First-principles data

At the PBEsol on rescaled r2SCAN geometries level, a free-standing (110) slab, 2.35 nm thick, of cubic columbium (Nb) (Im-3m) (10 monolayers, 300 K, transport along [001]) (remark: not checked against measurements) shows a Sharvin conductance per unit width of 51.6 G₀/nm, an area-specific ballistic conductance G_bal/A of 1.72 ×10¹⁵ S/m², a ballistic conductance per unit area relative to bulk of 0.872 and a conductivity relative to bulk at the same constant relaxation time of 0.797.